Calculated properties

Formula, Method, Remark, "Formation energy when neutral (W-rich, with Nb from bcc Nb and F from F2 gas) [eV]", "Formation energy when neutral (S-rich, with Nb from bcc Nb and F from F2 gas) [eV]"
Nb on W's site beside F on S's site in free-standing monolayer 2H-WS2, rev-vdW-DF2, "a lower bound, as the guest's own compounds aren't counted; not checked against measurements", -3.56, -4.81